Within HISS+SOC, TiMoCN (R-3m) (on the lattice of TiNbCN) is found to have a density of states within about 0.2 eV of the Fermi energy of 0.422 states/eV per atom.
Within PBEsol+D3(BJ), In2SnPb (I-4m2) is found to have a density of states within about 0.2 eV of the Fermi energy of 0.543 states/eV per atom.
PdNi2Ge4 (R-3m) was studied in vdW-DF2, where its density of states within about 0.2 eV of the Fermi energy equals 0.367 states/eV per atom.
Within DFT-r2SCAN, HfCuSn (P6_3mc) (-1% uniaxial strain along [1-100]) is found to have a density of states within about 0.2 eV of the Fermi energy of 0.360 states/eV per atom, an E(ε) − E(0) of 0.958 meV per atom and a longitudinal stress in uniaxial tension (+) or compression (−) of -1.680 GPa.
Within rev-vdW-DF2, Mg2CdAu3Zn2 (Immm) is found to have a density of states within about 0.2 eV of the Fermi energy of 0.273 states/eV per atom.
1T-TiSe2 (+3% shear strain between [1-100] and [0001]) was studied in DFT (LDA), where its density of states within about 0.2 eV of the Fermi energy equals 0.342 states/eV per atom and its avg. Fermi velocity vF equals 3.646 10⁵ m/s.
Within DFT-HSE06, SrZnInGa2 (Imm2) is found to have a density of states within about 0.2 eV of the Fermi energy of 0.229 states/eV per atom.
Within SG4, Ti2PtPdCu2Al2 (P-4m2) is found to have a density of states within about 0.2 eV of the Fermi energy of 0.458 states/eV per atom.
Within OFR2, NiAl2 (Fm-3m) is found to have a density of states within about 0.2 eV of the Fermi energy of 0.433 states/eV per atom and an avg. Fermi velocity vF of 8.872 10⁵ m/s.
Within DFT-PBEsol, Ce2Rh (R-3m) is found to have a density of states within about 0.2 eV of the Fermi energy of 2.483 states/eV per atom, an avg. Fermi velocity vF of 1.525 10⁵ m/s, a C11 of 93.14 GPa, a C12 of 85.59 GPa, a C13 of 64.43 GPa and a C33 of 152.5 GPa.
SrCaRhGa (R3m) was studied in DFT-r2SCAN, where its density of states within about 0.2 eV of the Fermi energy equals 0.669 states/eV per atom, its avg. Fermi velocity vF equals 4.683 10⁵ m/s, its Drude plasma energy ħω_p averaged over directions equals 4.093 eV, its ħω_p,ab equals 4.358 eV, its c-axis Drude plasma frequency equals 3.503 eV and its ⟨ρλ⟩ (orientational average) equals 16.34 10⁻¹⁶ Ω m².
Within DFT (LDA), Ni2Si (P-62m) is found to have a density of states within about 0.2 eV of the Fermi energy of 0.390 states/eV per atom.
Within SCAN+rVV10, MgWPt2 (P4/mmm) is found to have a density of states within about 0.2 eV of the Fermi energy of 0.404 states/eV per atom.
Within AM05, Zr2N2Te (P63/mmc) (at 10 GPa) is found to have a density of states within about 0.2 eV of the Fermi energy of 0.099 states/eV per atom.
Cd3SeTe2 (Immm) was studied in DFT-r2SCAN, where its density of states within about 0.2 eV of the Fermi energy equals 0.236 states/eV per atom.
CrB-type NbB (Cmcm) (-0.8% biaxial strain in the (001) plane) was studied in DFT-HSE06, where its density of states within about 0.2 eV of the Fermi energy equals 0.199 states/eV per atom, its avg. Fermi velocity vF equals 6.616 10⁵ m/s, its E(ε) − E(0) equals 2.911 meV per atom and its average in-plane normal stress (+ tensile, − compressive) equals -5.218 GPa.
YTaSb (P4/nmm) was studied in DFT-r2SCAN, where its density of states within about 0.2 eV of the Fermi energy equals 0.480 states/eV per atom, its Drude plasma energy ħω_p averaged over directions equals 3.709 eV, its ħω_p,ab equals 4.052 eV, its c-axis Drude plasma frequency equals 2.904 eV, its ⟨ρλ⟩ (orientational average) equals 20.04 10⁻¹⁶ Ω m² and its basal-plane ρλ equals 16.84 10⁻¹⁶ Ω m².
AgSn2Sb (R3m) was studied in DFT-PBEsol, where its density of states within about 0.2 eV of the Fermi energy equals 0.490 states/eV per atom, its avg. Fermi velocity vF equals 8.548 10⁵ m/s, its VRH shear modulus G equals 11.30 GPa, its Young's modulus (Voigt–Reuss–Hill average) equals 31.88 GPa, its C11 equals 68.84 GPa and its C12 equals 49.76 GPa.
A15 Ta3Au was studied in WC, where its density of states within about 0.2 eV of the Fermi energy equals 1.474 states/eV per atom.
A15 V3Sn (-1.5% uniaxial strain along [110], other dimensions held) was studied in DFT-HSE06, where its density of states within about 0.2 eV of the Fermi energy equals 0.822 states/eV per atom, its E(ε) − E(0) equals 2.518 meV per atom and its longitudinal stress in uniaxial tension (+) or compression (−) equals -3.611 GPa.
Within SOGGA, CaCu4P2 (R-3m) is found to have a density of states within about 0.2 eV of the Fermi energy of 0.216 states/eV per atom.
SrLaPt2P2 (P-3m1) was studied in vdW-DF3-opt2, where its density of states within about 0.2 eV of the Fermi energy equals 0.214 states/eV per atom.
ordered Ge0.375Sn0.625 (R3m) was studied in DFT-HSE06, where its density of states within about 0.2 eV of the Fermi energy equals 0.070 states/eV per atom.
Within DFT-r2SCAN, TiTaV2Ge2 (P4mm) is found to have a density of states within about 0.2 eV of the Fermi energy of 0.406 states/eV per atom.